Relaxed structures from a DFT study of Si on As's site at the As core of the 90° Shockley partial in AlAs (F-43m)

They can include metastable forms and reference structures, such as a clean host or a free molecule. Learned potentials proposed many of the starting structures, and made any amorphous part.

The defect in the dipole's cell (Al288As287Si, charge -2, net moment 1 μB), relaxed in r2SCAN:
576
Lattice="19.6482 -19.728 0.0167 22.0094 19.728 -0.0284 0 0 16.0645" pbc="T T T"
As 20.439 -16.854 0.024
Al 22.735 -16.024 0.022
As 15.679 -13.561 0.019
As 22.635 -13.561 0.012
Al 18.003 -12.738 0.017
As 10.99 -10.265 0.026
As 17.978 -10.271 0.011
Al 20.3 -9.451 0.007
As 20.34 -6.988 0.005
Al 29.545 -6.205 0.013
Al 8.611 -6.124 0.021
Al 15.716 -6.148 0.001
As 29.628 -3.753 0.003
As 36.268 -3.783 0.002
As 8.519 -3.668 0.022
Al 3.817 -2.865 0.021
Al 18.209 -2.869 -0.001
Al 1.128 0.418 0.044
Al 7.935 0.402 0.042
As 35.472 2.818 0.02
As 21.198 2.878 -0.008
Al 23.531 3.714 -0.011
Al 37.788 3.697 0
Al 16.691 3.76 -0.004
As 30.653 6.121 0.029
As 16.756 6.201 0.002
As 23.638 6.174 -0.003
Al 19.052 7.008 -0.002
Al 25.972 6.987 0.002
Al 32.992 6.969 0.007
As 19.066 9.459 0.005
As 26.001 9.453 0.001
Al 14.459 10.225 0.019
Al 21.367 10.285 -0.001
Al 28.329 10.28 0.011
As 21.324 12.742 0
As 28.3 12.747 -0.002
Al 16.714 13.503 -0.001
Al 23.63 13.567 -0.004
As 23.518 16.024 -0.008
Al 18.876 16.835 -0.01
As 3.46 -0.417 0.09
Al 30.659 3.631 0.071
As 14.429 12.664 0.059
Al 31.945 -2.943 0.195
Al 13.978 0.616 0.251
Si 32.518 -0.606 0.727
Al 11.654 0.606 1.361
As 34.733 -0.597 1.793
As 12.259 -3.576 1.861
As 28.815 -0.469 1.922
Al 24.377 0.425 1.926
As 10.972 2.932 1.921
As 16.976 -16.849 2.028
Al 19.285 -16.02 2.03
As 19.173 -13.56 2.022
As 26.067 -13.526 1.992
Al 14.474 -12.767 2.026
Al 21.483 -12.739 2.018
As 14.475 -10.28 2.018
As 21.451 -10.278 2.012
As 28.338 -10.279 1.994
Al 16.811 -9.45 2.02
Al 30.654 -9.522 2.004
Al 9.83 -9.4 2.037
Al 23.758 -9.449 2.01
As 30.644 -7.094 2.006
As 16.855 -6.979 2.022
As 23.788 -6.992 2.005
As 9.842 -6.905 2.027
Al 19.193 -6.161 2.013
Al 26.1 -6.183 1.998
Al 12.192 -6.06 1.956
As 5.035 -3.671 2.037
As 19.329 -3.697 2.016
As 26.196 -3.723 1.988
Al 35.137 -3.009 2.027
Al 21.671 -2.86 1.997
Al 28.508 -2.926 1.985
Al 14.702 -2.816 1.987
As 22.021 -0.409 1.982
Al 17.546 0.411 2.031
Al 39.317 0.421 1.998
As 4.231 2.869 2.009
As 17.771 2.872 2.005
As 24.699 2.877 1.985
Al 34.183 3.569 2.022
Al 20.074 3.708 2.006
Al 27.074 3.672 1.992
Al 6.492 3.755 1.968
Al 13.238 3.795 1.969
As 27.146 6.147 2.004
As 34.149 6.079 2.007
As 13.299 6.23 2.002
As 20.18 6.168 2.008
Al 8.716 7.011 1.956
Al 15.606 6.991 2.01
Al 22.491 7 2.007
Al 29.492 6.963 2.042
As 15.613 9.432 2.025
As 22.523 9.462 2.009
As 29.515 9.452 2.02
Al 17.905 10.263 2.015
Al 24.841 10.289 2.01
As 17.861 12.714 2.019
As 24.811 12.754 2.008
Al 20.151 13.553 2.008
Al 27.132 13.593 2.01
As 20.033 16.009 2.002
Al 22.319 16.849 1.996
As 21.996 19.304 2.002
Al 32.937 -6.303 2.112
Al 7.36 -2.792 2.066
As 15.272 -0.422 2.063
Al 4.657 0.423 2.07
As 31.754 2.791 2.134
As 32.891 -3.886 2.225
As 7.036 -0.343 2.186
Al 31.095 0.371 2.38
As 11.797 -0.389 3.677
Al 11.203 -2.76 3.931
Al 27.702 0.404 3.89
Al 35.729 0.383 3.895
As 20.443 -16.854 4.036
Al 22.742 -16.027 4.035
As 15.675 -13.571 4.029
As 22.63 -13.569 4.026
Al 17.999 -12.746 4.028
Al 24.928 -12.744 4.016
As 10.992 -10.276 4.038
As 17.978 -10.281 4.023
As 24.884 -10.293 4.015
Al 20.299 -9.458 4.02
Al 27.189 -9.494 4.005
Al 13.316 -9.404 4.019
As 27.183 -7.057 4.007
As 20.341 -6.996 4.016
As 13.338 -6.911 3.997
Al 29.501 -6.334 4.01
Al 22.657 -6.163 4.01
Al 15.697 -6.124 4.028
Al 8.686 -6.008 4.039
As 29.484 -3.919 3.984
As 15.802 -3.656 4.036
As 22.782 -3.704 4.003
As 8.717 -3.492 4.045
Al 3.791 -2.873 4.034
Al 18.186 -2.852 4.021
Al 25.103 -2.879 3.992
As 3.448 -0.421 4.027
As 25.392 -0.423 3.972
As 38.124 -0.422 3.956
Al 1.122 0.418 4.017
Al 14.093 0.392 4.038
Al 20.921 0.422 4.023
As 28.215 2.835 4.024
As 35.449 2.843 4.01
As 14.327 2.864 3.963
As 21.213 2.876 4.008
As 7.568 3.012 4.001
Al 16.625 3.69 4.004
Al 23.546 3.707 3.999
Al 37.782 3.688 3.998
Al 9.869 3.783 3.952
As 16.724 6.148 4.017
As 9.86 6.227 3.958
As 23.653 6.174 4.008
Al 12.158 7.016 4.005
Al 19.026 6.979 4.014
Al 25.986 6.997 4.011
Al 32.992 6.956 4.021
As 12.151 9.449 4.011
As 19.051 9.436 4.02
As 26.026 9.472 4.013
Al 14.466 10.209 4.043
Al 21.354 10.273 4.017
Al 28.357 10.32 4.022
As 21.312 12.732 4.016
As 28.362 12.808 4.012
Al 16.713 13.516 4.037
Al 23.618 13.559 4.012
As 23.497 16.017 4.006
Al 18.866 16.854 4.003
As 36.267 -3.762 4.061
As 18.579 -0.41 4.077
Al 30.628 3.631 4.125
As 30.645 6.119 4.076
As 14.446 12.637 4.082
Al 31.705 -3.039 4.211
Al 8.054 0.614 4.277
As 31.159 -0.623 4.694
Al 10.373 0.604 5.386
As 28.879 -0.628 5.766
As 10.984 2.937 5.939
As 16.955 -16.854 6.039
Al 19.271 -16.031 6.041
As 19.163 -13.568 6.039
As 26.064 -13.527 6.038
Al 14.508 -12.732 6.038
Al 21.476 -12.748 6.035
As 14.49 -10.256 6.023
As 21.441 -10.287 6.03
As 28.338 -10.28 6.014
Al 23.748 -9.461 6.02
Al 30.648 -9.501 6.036
Al 9.832 -9.406 6.047
Al 16.823 -9.444 6.03
As 30.635 -7.069 6.042
As 16.867 -6.98 6.023
As 23.769 -7.007 6.021
As 9.842 -6.911 6.043
Al 19.202 -6.162 6.024
Al 26.081 -6.216 6.017
Al 12.19 -6.062 6.025
As 26.148 -3.765 6.009
As 5.01 -3.701 6.031
As 19.338 -3.704 6.018
As 12.251 -3.573 6.025
Al 28.462 -3.046 5.986
Al 21.677 -2.867 6.016
Al 35.097 -2.916 6.049
Al 7.323 -2.809 6.035
As 34.79 -0.456 5.965
As 22.033 -0.419 6.024
Al 24.353 0.434 6.001
Al 39.291 0.414 5.971
As 4.219 2.874 6.032
As 17.748 2.866 6.017
As 24.683 2.885 6.015
Al 13.271 3.729 5.981
Al 20.064 3.695 6.012
Al 27.043 3.696 6.011
Al 6.491 3.753 6.034
As 13.294 6.18 5.999
As 20.174 6.158 6.02
As 27.137 6.165 6.026
As 34.195 6.151 6.029
Al 8.717 7.005 5.978
Al 15.596 6.976 6.028
Al 22.489 6.989 6.016
As 15.61 9.42 6.05
As 22.519 9.451 6.021
As 29.511 9.466 6.038
Al 17.904 10.254 6.03
Al 24.838 10.276 6.02
As 17.866 12.704 6.037
As 24.801 12.738 6.016
Al 20.15 13.561 6.023
Al 27.12 13.572 6.014
As 20.033 16.02 6.014
Al 22.32 16.858 6.012
As 22.006 19.316 5.994
Al 32.937 -6.286 6.093
Al 14.664 -2.794 6.063
As 6.755 -0.41 6.106
Al 4.481 0.412 6.07
Al 17.379 0.419 6.07
As 31.936 2.836 6.136
Al 34.274 3.676 6.052
Al 29.481 6.984 6.063
As 32.884 -3.857 6.161
As 14.993 -0.348 6.185
Al 32.51 0.426 6.412
As 10.226 -0.405 7.683
Al 10.839 -2.785 7.939
As 25.556 -0.42 7.947
Al 27.956 0.401 7.902
As 22.631 -13.565 8.043
Al 18.001 -12.74 8.049
Al 24.919 -12.706 8.033
As 17.976 -10.273 8.043
As 24.891 -10.259 8.031
Al 20.299 -9.453 8.039
Al 27.202 -9.467 8.022
Al 13.324 -9.432 8.037
As 13.367 -6.956 8.012
As 20.338 -6.989 8.037
As 27.211 -7.02 8.028
Al 22.659 -6.162 8.032
Al 29.519 -6.238 8.046
Al 15.716 -6.149 8.034
As 29.556 -3.794 8.033
As 36.249 -3.76 8.048
As 15.851 -3.692 8.028
As 22.79 -3.698 8.028
Al 3.814 -2.864 8.049
Al 18.212 -2.87 8.031
Al 25.117 -2.866 8.016
As 18.581 -0.427 8.024
As 38.239 -0.426 8.001
Al 20.9 0.423 8.012
Al 35.891 0.356 8.009
As 28.251 2.85 7.996
As 35.468 2.822 8.049
As 7.632 2.878 8.014
As 21.199 2.876 8.024
As 14.408 3.014 8.015
Al 23.532 3.711 8.022
Al 37.785 3.693 8.032
Al 9.886 3.768 7.953
Al 16.692 3.759 8.029
As 9.857 6.211 7.982
As 16.758 6.199 8.036
As 23.639 6.172 8.029
Al 12.163 6.987 8.008
Al 19.053 7.008 8.03
Al 25.971 6.985 8.035
Al 32.994 6.959 8.044
As 12.156 9.425 8.016
As 19.067 9.459 8.037
As 26.002 9.452 8.034
Al 21.367 10.287 8.029
Al 28.329 10.281 8.045
As 21.323 12.744 8.029
As 28.3 12.747 8.031
Al 16.704 13.522 8.037
Al 23.629 13.569 8.025
As 23.515 16.026 8.017
Al 18.862 16.844 8.022
As 20.433 -16.856 8.051
Al 22.73 -16.027 8.051
As 15.677 -13.565 8.051
As 10.99 -10.272 8.059
Al 8.612 -6.125 8.053
As 8.52 -3.668 8.055
As 3.448 -0.416 8.111
Al 1.109 0.414 8.056
Al 7.935 0.403 8.073
Al 30.653 3.616 8.112
As 30.655 6.109 8.065
Al 14.456 10.233 8.054
As 14.422 12.675 8.094
Al 31.851 -3.004 8.201
Al 13.978 0.616 8.283
As 32.244 -0.636 8.569
Al 11.654 0.607 9.394
As 12.26 -3.577 9.893
As 26.068 -13.526 10.024
Al 21.483 -12.74 10.05
As 21.45 -10.28 10.045
As 28.34 -10.276 10.026
Al 23.756 -9.451 10.043
Al 30.657 -9.515 10.038
As 30.647 -7.085 10.04
As 23.784 -6.994 10.04
Al 19.193 -6.161 10.047
Al 26.095 -6.187 10.035
Al 12.192 -6.062 9.988
As 19.33 -3.698 10.05
As 26.186 -3.727 10.029
Al 21.672 -2.86 10.033
Al 28.496 -2.935 10.037
Al 14.702 -2.817 10.018
As 28.804 -0.476 9.985
As 34.767 -0.519 9.971
As 22.022 -0.41 10.016
Al 24.379 0.423 9.962
Al 39.326 0.419 10.021
As 4.229 2.869 10.038
As 10.972 2.933 9.954
As 17.771 2.87 10.037
As 24.7 2.875 10.019
Al 20.074 3.707 10.037
Al 27.074 3.67 10.027
Al 6.491 3.755 9.999
Al 13.238 3.797 10.001
As 27.146 6.146 10.037
As 34.151 6.067 10.045
As 13.298 6.232 10.034
As 20.18 6.167 10.039
Al 8.717 7.013 9.989
Al 15.606 6.993 10.042
Al 22.491 7.001 10.038
As 22.523 9.463 10.04
Al 17.905 10.266 10.044
Al 24.84 10.291 10.04
As 17.862 12.717 10.045
As 24.811 12.755 10.037
Al 20.151 13.556 10.037
Al 27.131 13.595 10.041
As 20.034 16.01 10.027
Al 22.32 16.849 10.023
As 22.004 19.304 10.025
As 16.975 -16.85 10.06
Al 19.283 -16.022 10.06
As 19.173 -13.561 10.054
Al 14.475 -12.771 10.061
As 14.475 -10.283 10.051
Al 16.811 -9.451 10.053
Al 9.831 -9.403 10.07
As 16.855 -6.98 10.055
As 9.842 -6.907 10.059
Al 32.933 -6.26 10.138
As 5.033 -3.669 10.066
Al 35.143 -2.921 10.074
Al 7.358 -2.791 10.097
As 15.272 -0.422 10.095
Al 4.651 0.423 10.094
Al 17.546 0.409 10.062
Al 34.209 3.553 10.068
Al 29.494 6.958 10.075
As 15.613 9.435 10.055
As 29.516 9.449 10.052
As 32.89 -3.828 10.238
As 7.032 -0.342 10.215
As 31.772 2.759 10.162
Al 31.08 0.367 10.423
As 11.797 -0.389 11.709
Al 27.696 0.408 11.944
Al 24.929 -12.742 12.048
As 24.887 -10.29 12.047
Al 27.192 -9.491 12.038
As 27.189 -7.052 12.042
As 20.342 -6.994 12.05
As 13.337 -6.912 12.029
Al 29.507 -6.327 12.046
Al 22.659 -6.162 12.046
As 29.503 -3.911 12.026
As 22.784 -3.703 12.041
Al 25.105 -2.879 12.036
Al 11.202 -2.76 11.963
As 25.389 -0.423 12.013
As 38.233 -0.419 12.028
Al 1.13 0.419 12.043
Al 35.869 0.393 11.953
As 14.327 2.864 11.995
As 21.213 2.877 12.04
As 7.567 3.013 12.033
Al 16.625 3.69 12.036
Al 23.545 3.709 12.031
Al 37.795 3.697 12.037
Al 9.868 3.785 11.984
As 16.724 6.149 12.048
As 9.861 6.23 11.991
As 23.653 6.175 12.04
Al 12.159 7.019 12.037
Al 19.026 6.979 12.045
Al 25.985 6.999 12.041
As 19.052 9.436 12.048
As 12.153 9.453 12.044
As 26.025 9.474 12.044
Al 21.354 10.273 12.047
As 21.313 12.732 12.045
As 28.361 12.809 12.043
Al 23.618 13.56 12.042
As 23.499 16.017 12.034
Al 18.885 16.853 12.039
As 20.443 -16.853 12.067
Al 22.742 -16.027 12.066
As 15.684 -13.564 12.064
As 22.632 -13.568 12.058
Al 18.006 -12.74 12.061
As 10.992 -10.278 12.071
As 17.981 -10.276 12.056
Al 20.302 -9.455 12.053
Al 13.316 -9.404 12.051
Al 15.697 -6.124 12.06
Al 8.685 -6.008 12.07
As 36.282 -3.759 12.077
As 15.802 -3.656 12.068
As 8.716 -3.491 12.075
Al 3.792 -2.872 12.064
Al 18.185 -2.852 12.053
As 3.453 -0.42 12.056
As 18.577 -0.41 12.11
Al 14.093 0.392 12.069
Al 20.918 0.422 12.054
As 28.219 2.836 12.058
As 35.476 2.847 12.063
As 30.65 6.106 12.102
Al 32.995 6.953 12.054
Al 14.465 10.223 12.067
Al 28.356 10.321 12.052
As 14.447 12.653 12.099
Al 16.718 13.524 12.062
Al 30.643 3.614 12.161
Al 31.726 -3.028 12.261
Al 8.05 0.614 12.308
As 31.237 -0.604 12.781
Al 10.371 0.604 13.416
As 28.915 -0.617 13.796
As 28.341 -10.277 14.047
As 26.171 -3.758 14.046
Al 28.49 -3.034 14.032
As 34.847 -0.467 13.967
Al 24.344 0.439 14.034
Al 39.364 0.424 14.025
As 10.984 2.937 13.97
As 17.747 2.867 14.049
As 24.682 2.889 14.046
Al 13.271 3.728 14.012
Al 20.063 3.697 14.044
Al 27.043 3.701 14.043
As 13.294 6.179 14.031
Al 8.718 7.008 14.011
Al 22.488 6.99 14.048
As 24.8 12.739 14.049
Al 27.12 13.572 14.046
As 20.046 16.012 14.048
Al 22.331 16.854 14.048
As 22.057 19.316 14.042
As 16.968 -16.85 14.079
Al 19.28 -16.025 14.077
As 19.17 -13.563 14.072
As 26.065 -13.525 14.071
Al 14.511 -12.727 14.07
Al 21.481 -12.744 14.067
As 14.492 -10.252 14.056
As 21.446 -10.283 14.063
Al 23.753 -9.456 14.053
Al 30.651 -9.496 14.07
Al 9.831 -9.404 14.077
Al 16.825 -9.441 14.063
As 30.644 -7.064 14.075
As 16.867 -6.978 14.055
As 23.778 -7.002 14.054
As 9.841 -6.909 14.074
Al 32.948 -6.284 14.121
Al 19.202 -6.161 14.057
Al 26.091 -6.208 14.053
Al 12.189 -6.061 14.057
As 5.009 -3.7 14.063
As 19.336 -3.703 14.051
As 12.249 -3.573 14.057
Al 21.675 -2.865 14.05
Al 35.123 -2.924 14.067
Al 7.322 -2.809 14.067
Al 14.663 -2.793 14.095
As 6.755 -0.409 14.139
As 22.026 -0.417 14.057
Al 4.48 0.412 14.104
Al 17.378 0.42 14.102
As 4.219 2.875 14.065
Al 34.281 3.682 14.084
Al 6.49 3.754 14.066
As 20.174 6.16 14.051
As 27.136 6.169 14.056
As 34.199 6.157 14.064
Al 15.595 6.978 14.056
Al 29.483 6.982 14.088
As 15.609 9.423 14.074
As 22.518 9.453 14.053
As 29.511 9.465 14.066
Al 17.906 10.25 14.058
Al 24.837 10.277 14.052
As 17.872 12.698 14.061
Al 20.156 13.555 14.055
As 32.91 -3.863 14.199
As 14.992 -0.347 14.217
As 31.947 2.833 14.169
Al 32.603 0.437 14.557
As 10.226 -0.405 15.715
Al 27.948 0.413 15.919
As 13.366 -6.953 16.044
Al 25.12 -2.863 16.044
Al 10.838 -2.785 15.971
As 25.552 -0.416 15.973
As 38.277 -0.431 16.032
Al 20.896 0.426 16.045
Al 35.947 0.361 15.97
As 7.631 2.878 16.047
As 28.253 2.859 16.024
As 14.407 3.014 16.047
Al 9.886 3.767 15.984
As 9.857 6.21 16.014
Al 12.163 6.985 16.04
As 12.157 9.422 16.048
Al 24.924 -12.7 16.065
As 24.899 -10.251 16.063
Al 27.211 -9.454 16.054
Al 13.324 -9.429 16.068
As 27.233 -7.003 16.061
Al 22.661 -6.16 16.063
As 15.85 -3.691 16.06
As 22.792 -3.696 16.058
As 18.579 -0.426 16.057
